The reaction O-H* + HfCp(NMe2)3 → O-Hf(C5H5)(NMe2)2* + HNMe2 (HfCp(NMe2)3 = (cyclopentadienyl)tris(dimethylamido)hafnium) at a full inhibitor layer of butylphosphonic acid (bound by BuPO3H2 + OH* → PC4H10O3* + H2O; 3.4 per nm²), less one molecule per cell, on a-SiO2 slab with 4.1 surface OH per nm² (10 Pa gas pressure, 1.45 nm² cell) was studied in transition-state theory on rev-vdW-DF2//r2SCAN+rVV10 (remark: not checked against measurements; a spectator ligand has slipped on or left its metal; one patch of a glass that a learned potential made; the slab has a lower form; with estimated vibrations), where its log10 of the net rate per site in s⁻¹ at 150 °C, ignoring competing reactions equals -11.5, its log10 of the net rate per site in s⁻¹ at 250 °C, ignoring competing reactions equals -10.3 and its log10 of the net rate per site in s⁻¹ at 350 °C, ignoring competing reactions equals -9.4.

Within PBE0-D3(BJ), the gas-phase reaction WOF4 + H2 → W(O)HF3 + HF (remark: not checked against measurements) is found to have a one-step enthalpic barrier at 298 K, measured from the isolated reactants of 154.6 kJ mol⁻¹ and a single-step activation entropy from isolated reactants at T = 298 K, p = 1 bar of -110 J/(mol K).

a regular O atom near the interface of amorphous HfO2 on amorphous In2O3 (1.0 Å into the amorphous HfO2 from interface 1, total charge +1, reaction: O-H → H on another O, sought towards the channel's middle) was studied in HISS + transition-state theory with a kT/h prefactor (remark: one path at one site in one model; not checked against measurements), where its zero-point-corrected log10 of the reverse reaction rate in s⁻¹ at 125 °C equals 5.8 and its zero-point-corrected log10 of the reverse reaction rate in s⁻¹ at 400 °C equals 9.0.

The carbon–arsenic complex (C_i–As_Si) in 4H-SiC (4H polytype, charge 0, spin 1/2, on the hexagonal site of Si, about Cs symmetry, nucleus: C with 3 Si at 1.87 to 1.90 Å and 1 As at 1.90 Å, 3.0 Å from the atom with the most spin, mean of 2 alike) was studied in r2SCAN on HSE06 geometries (remark: in a test radical the isotropic part was over 25% off the all-electron value), where its A_iso(¹³C) equals 27.8 MHz and its dipolar part of the ¹³C hyperfine interaction, (A∥ − A_iso)/2 equals 3.13 MHz.

Within DFT-r2SCAN, phosphorus incorporated on the magnesium sublattice (P_Mg) in tetragonal MgF2 is found to have a nearest-neighbor P-F distance (charge state -1) of 2.07 Å, a displacement of P from the lattice site in charge state -1 of 0.03 Å, a nearest-neighbor P-F distance (charge state -2) of 1.69 Å, a displacement of P from the lattice site in charge state -2 of 1.26 Å, a nearest-neighbor P-F distance (charge state -3) of 1.82 Å and a displacement of P from the lattice site in charge state -3 of 1.37 Å.

Within DFT-r2SCAN, a Ga atom (bonded to 4 O; 2.81 Å from the defect) at interstitial H (charge -1; as a hydroxyl; nearest metals In at 2.5 Å, Zn at 2.6 Å, In at 2.6 Å, Ga at 2.8 Å and Zn at 2.8 Å) in a-InGaZnO4 (cooling rate 3 K/ps) (remark: not checked against measurements; a learned potential made the glass; it may ionize in a larger cell; metals trap two of the electrons, and in HSE06 such forms are almost never as stable as charge +1; without the cell's charged background, about 0.2 eV higher per unit of positive charge; with the core hole its sign may differ) is found to have a Ga 1s BE shift (initial state only) vs. mean Ga BE of the defect-free film of 0.09 eV and an initial-state gallium 1s core-electron binding energy minus that of the same atom without the defect of -0.08 eV.

Within CCSD(T)//ωB97X-D3(BJ), the gas-phase ligand exchange Ni(CH2CHCH2)Cp + SiH2Cl2 → NiCpCl + SiH2ClCH2CHCH2 (remark: not checked against measurements; a large T1 diagnostic) is found to have an enthalpy change of the reaction at 298 K of 67.7 kJ mol⁻¹.

Within RPBE//rev-vdW-DF2, the reaction Al(hfac)* → Al* + hfac* on Ru(0001) (hfac: hexafluoroacetylacetonate) is found to have a barrier height from the adsorbed reactant to the transition state of 1.43 eV.

An In atom (neighbours O at 2.08, 2.10, 2.12, 2.13 and 2.22 Å; nearest metal Zn at 2.97 Å; 4.73 Å from the defect) at an O vacancy (charge +1; the missing O was bonded to 3 In; nearest metals In at 2.1 Å, In at 2.1 Å, In at 2.5 Å, Zn at 2.9 Å and In at 3.3 Å) in amorphous InGaZnO_x (In/Ga/Zn molar ratio 4/2/3) was studied in DFT-r2SCAN (remark: not checked against measurements; a learned potential made the glass; it may ionize in a larger cell; this method's Ga and In couplings were 30 to 70% too small in two measured radicals; the isotropic part lacks core polarization; this form is never the stable one in HSE06), where its ¹¹⁵In hyperfine tensor average (A_xx + A_yy + A_zz)/3 equals 131 MHz, its ¹¹⁵In hyperfine coupling tensor principal component (smallest in magnitude) equals 128 MHz, its principal hyperfine parameter A_ii of ¹¹⁵In (second largest in magnitude) equals 128 MHz and its ¹¹⁵In hyperfine coupling tensor principal component (largest in magnitude) equals 137 MHz.

A surface Ga atom (bonded to 3 O, and to N of the adsorbate; 0.1 Å above the adsorbate-free surface's top heavy atom) beside the adsorbed product of the step SiMe3(NMe2) → SiMe3* + NMe2* on beta-Ga2O3 (010) (clean surface) (coverage 0.73 × 10¹⁴ cm⁻²) was studied in r2SCAN ΔSCF on r2SCAN+rVV10 geometries (remark: its lab check passed, but had no case like this; the surface is metastable, as it has a lower form; its calibration, in a metal, may not carry over; the product may have lower forms), where its Ga 2p3/2 core-electron binding energy (CEBE) from the adsorbate-free substrate's vacuum level on a scale anchored to one measured line equals 1123.68 eV.

Within rev-vdW-DF2, SiCl3N(CH3)2 adsorbed on Si-terminated ZrSi2(021) (axes c < a < b) (remark: this method missed its lab check) is found to have an E_ad (negative = bound) of -0.68 eV and a formation energy referenced to gas-phase CH4, NH3, SiH4, HCl and H2 of -1.77 eV.

electron-impact dissociative attachment of GaH2Cl gas forming GaH2 and Cl⁻ was studied in PBE0-D3(BJ)//ωB97X-D3(BJ) (remark: not checked against measurements), where its thermochemical threshold at 0 K equals 0.99 eV.

Within ωB97M-V//ωB97X-D3(BJ), the CF3CO⁻ + CF3 channel of dissociative attachment to (CF3)2CO in the gas phase (parent molecule: hexafluoroacetone) (remark: not checked against measurements) is found to have a thermochemical threshold at 0 K of 1.94 eV.

An O atom (bonded to 3 Ga; 3.26 Å from the defect) at an O vacancy holding one H (charge -1; as H on metal; the missing O was bonded to 3 Ga; nearest metals Ga at 1.5 Å, Ga at 1.6 Å, Ga at 2.1 Å, Ga at 2.7 Å and Ga at 3.4 Å) in amorphous InGaZnO_x (In/Ga/Zn molar ratio 1/4/1) was studied in DFT-r2SCAN (remark: such values missed their lab check; a learned potential made the glass; metals trap two of the electrons, and in HSE06 such forms are almost never as stable as charge +1), where its ¹⁷O quadrupolar coupling constant C_Q equals 5.37 MHz and its electric field gradient asymmetry parameter equals 0.50.

Within DFT-r2SCAN, near-interfacial nitrogen vacancy in the Al2O3/GaN(0001) system (1.5 Å into the GaN from interface 1 (Ga-face (0001) GaN against Al2O3), site bonded to 4 Ga) (remark: one site in one model; the defect moves or rebonds away from this site; includes a wider rearrangement of the stack; the same calculation in HSE06 missed its lab check) is found to have a U_eff = E(q+1) + E(q−1) − 2E(q) at q = +1 of 2.80 eV and a U_eff = E(q+1) + E(q−1) − 2E(q) at q = 0 of -1.04 eV.

Re solute atom at an Zr lattice site near the I2 SF on (0001) of Zr [P63/mmc, no. 194] was studied in RPBE on r2SCAN geometries (remark: not checked against measurements; a lower structure may be missing; may be too low, as whole planes slid), where its E_seg at the site nearest the fault plane, negative for binding equals 0.024 eV and its segregation energy at the lowest-energy site near the fault (negative = bound) equals -0.312 eV.

Within LAK on r2SCAN geometries, a Zn atom (bonded to 5 O; to 4 O without the defect; 2.59 Å from the defect) at interstitial H (charge -1; as a hydroxyl; nearest metals Zn at 2.6 Å, Ga at 2.6 Å, In at 2.8 Å, Ga at 2.9 Å and Zn at 3.3 Å) in amorphous In-Ga-Zn oxide (In:Ga:Zn = 3:2:1) (remark: such values missed their lab check; a learned potential made the glass; metals trap two of the electrons, and in HSE06 such forms are almost never as stable as charge +1; includes a lasting rearrangement of the glass) is found to have a ⁶⁷Zn C_Q of 20.0 MHz.

The etch step *AlCl + *O + HF(g) + HF(g) → *AlCl-F + *O-H + HF(g) (HF splitting its H-F bond over AlCl and O, with a second HF as the proton's relay) on chlorinated α-Al2O3(0001), with 5.1 terminal Cl and 5.1 bridging OH per nm² (1.37 nm² cell) was studied in r2SCAN+rVV10 (remark: not checked against measurements), where its E(slab with both reactants co-adsorbed) − E(slab) − ΣE(isolated molecules) equals -0.98 eV, its energy of the separated products relative to the separated reactants equals -0.63 eV, its ΔE on going from isolated reactants to isolated products at the preferred site among those tested equals -0.75 eV, its reaction energy from separated reactants to adsorbed products equals -1.20 eV and its desorption energy of the gas-phase product equals 0.57 eV.

Within DFT-PBEsol, Mg at the coincidence interface of Cu(111) with Ta-terminated WC-type TaN(0001) (one solute atom per 0.66 nm², matched at 4:3 surface cells, rotated by 30°, TaN strained by -0.6% and -0.6%) (remark: the same calculation in r2SCAN missed its lab check; an idealized interface, with no sites tried inside the TaN; the conductor would break within itself first) is found to have a Rice-Wang ΔW_sep per solute, solute retained on the cleaved Cu surface (< 0 embrittling) of -0.60 eV.

Within ωB97M-V//r2SCAN+rVV10, HexSH adsorbed on Si0.5Ge0.5(100)-(2×1), with one H on each dimer atom (molecularly adsorbed at 0.82 per nm²) (remark: not checked against measurements; one random arrangement of the alloy) is found to have an energy of adsorption, negative when adsorption is favorable of -0.62 eV.

Within DFT-PBEsol, Al replacing Co at the Σ11 (113)[1-10] STGB in fluorite-structure CoSi2 (one solute per 0.94 nm² of boundary area) (remark: not checked against measurements; the fracture surfaces are metastable) is found to have a ΔW_sep per solute atom (Rice-Wang), solute at the most stable site of either fracture surface, negative for embrittlement of -1.48 eV.

the post-reaction complex for the gas-phase ligand metathesis GaF3 + BH3 → GaHF2 + BH2F (singlet state) was studied in ωB97X-D3(BJ), where its B–F separation for the bond created by the reaction equals 1.54 Å and its MBO of the B–F bond that forms in the reaction equals 0.64.

gaseous ReF6 (name: rhenium hexafluoride) was studied in PBE0-D3(BJ)//ωB97X-D3(BJ) (remark: not checked against measurements), where its vertical IP equals 11.28 eV, its adiabatic ionisation energy equals 10.98 eV, its EA_v equals 3.88 eV, its AEA equals 4.21 eV and its anion vertical detachment energy equals 4.77 eV.

Within CCSD(T) with measured sublimation enthalpies, the reaction Mo(N(CH3)2)4(g) + 8/3 SiH4(g) → Mo(s) + 8/3 SiH3N(CH3)2(g) + 2/3 N2(g) + 8/3 CH4(g) is found to have a reaction enthalpy at 298 K of -4.87 eV.